At the PBE level, an atomically thin sheet of Hf2 Se3 Te3 Ti1 (+1% in-plane biaxial strain) shows a work function φ of 4.96 eV. At the LDA level, a sheet of TaS2 shows a work function φ of 5.25 eV. According to PBEsol, a sheet of HfNbSe4 (+1% uniaxial strain in its plane, at right angles to a shortest lattice vector) has a work function φ of 5.02 eV. According to MS2, an atomically thin sheet of Se2 Si1 Ta2 has a work function φ of 4.88 eV.